reaction Mo(N(CH3)2)4* + O* → Mo(CH3NCH2)(N(CH3)2)3* + OH* on Mo(110) by harmonic transition-state theory on rev-vdW-DF2 (remark: this method missed its lab check on barriers) → log10 of the forward rate constant in s⁻¹ (200 °C, per site at unit coverages) 1.9, log10 of the forward rate constant in s⁻¹ (300 °C, per site at unit coverages) 3.9, log10 of the forward rate constant in s⁻¹ (400 °C, per site at unit coverages) 5.4, log10 of the backward rate constant in s⁻¹ (300 °C, per site at unit coverages) 2.5
elementary step CH3CH(CH3)NCHCHO* + O* → CH3CH(CH3)NCHCO* + OH* on Ni(111) by optB88-vdW//rev-vdW-DF2 (remark: the same calculation in rev-vdW-DF2 missed its lab check) → activation barrier from the separately adsorbed reactants 1.25 eV
gas-phase reaction Si(OMe)3(Me-amd) → Si(OMe)3 + Me-amd, Me-amd: N,N'-dimethylacetamidinato by r2SCAN-D4//PBE0-D3(BJ) (remark: not checked against measurements) → bond dissociation enthalpy at 298 K 393.6 kJ/mol
neutral aqueous hydrolysis of GeH(OH)2–SiH3 (a cluster mimicking SiGe) at the Ge–Si bond, 3 further explicit waters, in pure water, direct path with no adduct by r2SCAN-D4/SMD//B3LYP-D4 (remark: this method missed its lab check; the change with temperature is unreliable; ωB97M-V's barriers for Ge and SiGe are far above those from measured etch rates) → log10 of the Eyring rate per bond in s⁻¹ (80 °C, in pure water) -11.1, log10 of the Eyring rate per bond in s⁻¹ (160 °C, in pure water) -8.3
gaseous CoCl2(AsH3), name: (arsine)dichlorocobalt by r2SCAN-D4//ωB97X-D3(BJ) (remark: not checked against measurements) → vertical ionization energy 8.75 eV, vertical electron affinity 2.03 eV, adiabatic electron affinity 2.22 eV, anion vertical detachment energy 2.43 eV
amorphous In-Ga oxide (In:Ga = 2:1), O atom (of a hydroxyl; neighbours In at 2.08 Å (which has 4 O), In at 2.14 Å (6 O); H at 1.025 Å; 1.03 Å from the defect) at an O vacancy holding two H (charge +2; as one H on metal and a hydroxyl; the missing O was bonded to 3 In and 1 Ga; nearest metals In at 2.1 Å, Ga at 2.1 Å, In at 2.4 Å, In at 2.6 Å and In at 3.3 Å) by r2SCAN ΔSCF (remark: a learned potential made the glass; without the cell's charged background, about 0.2 eV higher per unit of positive charge) → core-level O 1s binding-energy shift (relative to its element's mean in the defect-free film) 1.07 eV
Ga-substitutional Si in freestanding ML GaSe by r2SCAN+rVV10 (remark: such values missed their lab check) → transition level above valence band (+1/-1) 1.91 eV, transition level below conduction band (+1/-1) 0.68 eV, transition level relative to the vacuum level (+1/-1) -4.17 eV
the gas-phase dissociative ionization e⁻ + BMe(NMe2) → BMe⁺ + NMe2 + 2 e⁻ by ωB97M-V//ωB97X-D3(BJ) (remark: not checked against measurements) → thermochemical threshold energy at 0 K 12.81 eV
amorphous In-Ga-Zn oxide (In:Ga:Zn = 2:2:1), O atom (bonded to 1 In, 1 Ga and 1 Zn; 3.74 Å from the defect) at interstitial H (charge -1; as a hydroxyl; nearest metals Ga at 2.4 Å, In at 2.4 Å, Zn at 2.5 Å, Zn at 2.7 Å and In at 3.1 Å) by LAK on r2SCAN geometries (remark: such values missed their lab check; a learned potential made the glass; metals trap two of the electrons, and in HSE06 such forms are almost never as stable as charge +1; includes a lasting rearrangement of the glass) → quadrupole coupling C_Q of ¹⁷O 5.54 MHz
amorphous In-Ga-Zn oxide (In:Ga:Zn = 5:1:6), In atom (bonded to 6 O at 2.10 to 2.55 Å), defect-free, quenched sample 1 by r2SCAN (remark: such values missed their lab check, which had only other elements; a learned potential made the glass) → quadrupole coupling C_Q of ¹¹⁵In -236 MHz, field-gradient asymmetry η 0.57
4H-silicon carbide [P6_3mc], missing carbon atom paired with a missing carbon atom, on the quasi-cubic site of C and the quasi-cubic site of C, net spin 0 μB at charge 0 and 1 μB at charge -1 by HISS (remark: such values missed their lab check) → vertical emission energy if radiative (electron capture at charge 0) 0.46 eV, vertical photoionization energy (electron release from charge -1) 1.50 eV, vertical emission energy if radiative (hole capture at charge -1) 2.18 eV, vertical photoionization energy (hole release from charge 0) 3.22 eV
dissociative electron attachment to gas-phase TaH2Cl3 yielding H⁻ and TaHCl3 by r2SCAN-D4//ωB97X-D3(BJ) (remark: not checked against measurements) → thermochemical threshold energy at 0 K 1.93 eV
interstitial B solute at the symmetric Σ5 (210) grain boundary with tilt axis [001] in CsCl-structure NiAl, 1.36 solute atoms per nm² by PBEsol (remark: not checked against measurements) → segregation energy from the same sort of site in bulk NiAl (negative if bound) (most stable site) -3.13 eV
periodic (100) heterostructure of rutile-structured TiO2 and ZrO2, 5 and 1 cation planes in turn, stress-free, space group P2, the ideal rutile cell's axes, single domain at 0 K and fixed strain by r2SCAN+rVV10 with PBEsol's Born charges and ε∞ (remark: this method missed its lab check; the rutile cell can't hold a distortion that may lower it; functionals disagree on how polar it is; the cell is polar, so this may be a frozen ferroelectric's response; undoped rutile TiO2 comes out much too soft) → mean static permittivity 195, static permittivity normal to the layers 117, static permittivity along a 117, static permittivity along b 148, static permittivity along c 318
bare (0001) face of beta-Si3N4, surface N atom (bonded to 2 Si, and to Zr of the adsorbate; 0.3 Å below the adsorbate-free surface's top heavy atom; one of 3 alike) beside intact adsorbed ZrCl4, coverage 0.67 per nm² by r2SCAN ΔSCF on r2SCAN+rVV10 geometries (remark: its lab check passed, but had no case like this; the surface is metastable, as it has a lower form) → core-level N 1s binding energy (from the vacuum level of the adsorbate-free surface, calibrated to one measured line) 402.27 eV, core-level N 1s binding-energy shift (relative to the substrate's own line) -0.36 eV, initial-state part of the N 1s shift (relative to the substrate's own line) -0.04 eV, final-state (screening) part of the N 1s shift (relative to the substrate's own line) -0.32 eV
HCHO adsorbed on Si-terminated MnP-type RhSi(011) (axes b < a < c) by rev-vdW-DF2 → shortest bond from adsorbate C to surface Rh 2.18 Å, shortest bond from adsorbate C to surface Si 2.38 Å, shortest bond from adsorbate O to surface Si 1.68 Å, longest C-H bond length within the adsorbate 1.11 Å, C-O bond length within the adsorbate 1.43 Å